Computed values

According to DFT-r2SCAN, an added tin atom in amorphous SiO₂ with OH/Si = 1/6 (charge 0 e, most stable site in each amorphous cell, cell-averaged) (remark: the glass is a bond-switching model) has a Bader charge on the Sn atom of 1.30 e and a net spin moment of 0.0 μB.
According to DFT-r2SCAN, a C_O-Sn_Ga pair in monoclinic Ga₂O₃ (charge +1, on the O site with 3 Ga at 1.84 to 1.94 Å and the Ga site with 6 O at 1.94 to 2.07 Å, atom: Sn with 5 O at 2.05 to 2.20 Å and 1 C at 2.09 Å, part of the defect) has a net Bader charge on Sn in the ground state of 2.32 e.
At the DFT-r2SCAN level, Sn_C in cubic HfC (Fm-3m) shows a Bader charge on Sn of -0.80 e, an atomic magnetic moment of tin of 0 μB, a defect relaxation volume of 19.9 Å³, a nearest Sn–Hf separation of 2.58 angstrom and a nearest Sn–C separation of 3.31 angstrom.
At the DFT-r2SCAN level, (001) cleavage with Sn replacing Si atoms at the fracture plane in tetragonal MoSi₂ (I4/mmm) (C11b structure, 2.44 Sn per nm² or 1 per 4 primitive cells of the plane, neutral cell, cut between atomic planes 1.33 Å apart, with Si outermost on both sides, with Sn in the crystal before cleaving) shows a Bader charge on Sn of 0.25 e, a nearest Sn–Mo separation of 2.682 angstrom and a dilation normal to the plane of the sheet of 0.11 angstrom.